Computed values

At the HSE06 on r²SCAN geometries level, an O atom (bonded to 2 Ga and 1 Zn; 3.23 Å from the defect) at an O vacancy (charge 0; the missing O was bonded to 1 Ga and 2 Zn; nearest metals Zn at 1.8 Å, Zn at 2.4 Å, Ga at 3.5 Å, Zn at 3.6 Å and Zn at 3.6 Å) in InGaZnO4 in the amorphous state (remark: such values missed their lab check; a learned potential made the glass; it may ionize in a larger cell; includes a lasting rearrangement of the glass) shows a ¹⁷O quadrupolar coupling constant C_Q of 5.04 MHz.